Simulation summary

ZrSSe, sheet, ε_biax = +2% in plane by optB86b-vdW -> energy relative to the unstrained structure 8.073 meV atom⁻¹, average in-plane stress σ2D (+ tensile, − compressive) 1.614 N/m
Nb2Ta2TiN5 (space group C2/m, no. 12), +1% biaxial strain parallel to (010) by SevenNet-0 (machine-learned potential) -> energy relative to the unstrained structure 4.022 meV atom⁻¹, average of the two in-plane principal stresses (tension taken as positive) 5.835 GPa
Ti2WNbO8 (space group Pm, no. 6), +1.2% biaxial strain parallel to (100) by PET-OMat-S (machine-learned potential) -> energy relative to the unstrained structure 2.387 meV atom⁻¹, average of the two in-plane principal stresses (tension taken as positive) 2.623 GPa
AuCu2 (space group P-3m1), -2% uniaxial strain along [0001] by PET-OMAD-S (machine-learned potential) -> energy relative to the unstrained structure 2.806 meV atom⁻¹, uniaxial stress (tension positive) -3.309 GPa
InSc2N3 (space group Immm, no. 71), -3% uniaxial strain parallel to [010] by DFT (LDA) (remark: doubtful: it includes the strain energy of another functional's geometry) -> energy relative to the unstrained structure -0.887 meV atom⁻¹
Pd3Ti2 (space group Cmcm, no. 63), under +3.6% shear between [010] and [001] by MEAM (force field) -> energy relative to the unstrained structure -0.080 meV atom⁻¹, shear stress σs -0.093 GPa
ZnPdBaAs2 (space group C2/m, no. 12), +0.8% biaxial strain parallel to (001) by PET-OMAD-S (machine-learned potential) -> energy relative to the unstrained structure 0.907 meV atom⁻¹, average of the two in-plane principal stresses (tension taken as positive) 0.855 GPa
GaInAsSb (space group R3m), +4.5% uniaxial strain along [0001], other dimensions held by revTPSS -> energy relative to the unstrained structure 16.57 meV atom⁻¹, uniaxial stress (tension positive) 4.148 GPa
ZnSiO3 (space group C2/m), +3% uniaxial strain along [010], other dimensions held by DFT-PBE -> energy relative to the unstrained structure 8.453 meV atom⁻¹, uniaxial stress (tension positive) 8.863 GPa
NbTi3O8 (space group Immm), -0.5% biaxial strain in the (001) plane by GFN1-xTB (tight binding) -> energy relative to the unstrained structure 0.429 meV atom⁻¹, average of the two in-plane principal stresses (tension taken as positive) -1.681 GPa
Co7NiSi8 (space group R3), +0.75% biaxial strain in the (0001) plane by PET-OMat-S (machine-learned potential) -> energy relative to the unstrained structure 1.435 meV atom⁻¹, average of the two in-plane principal stresses (tension taken as positive) 2.882 GPa
TiZnCO (space group R3m, no. 160), +1.5% biaxial strain in (10-10), no Poisson relaxation by DFT-PBE -> energy relative to the unstrained structure 3.539 meV atom⁻¹, average of the two in-plane principal stresses (tension taken as positive) 2.834 GPa
AlBN2 (space group Cm, no. 8), +1% biaxial strain parallel to (001) by PW91 -> energy relative to the unstrained structure 2.873 meV atom⁻¹, average of the two in-plane principal stresses (tension taken as positive) 5.037 GPa
cubic CsSnBr3 (space group Pm-3m), -1.2% biaxial strain in the (111) plane by DFT-PBEsol -> energy relative to the unstrained structure 0.804 meV atom⁻¹, average of the two in-plane principal stresses (tension taken as positive) -0.282 GPa
SnPb4Se5 (space group R-3m, no. 166), -1% biaxial strain parallel to (0001) by DFT-PBEsol -> energy relative to the unstrained structure 1.347 meV atom⁻¹, average of the two in-plane principal stresses (tension taken as positive) -0.755 GPa
C2SiN4 (space group Cc), +2.25% shear strain between [010] and [001] by DFT-PBE -> energy relative to the unstrained structure 1.574 meV atom⁻¹, shear stress σs 2.960 GPa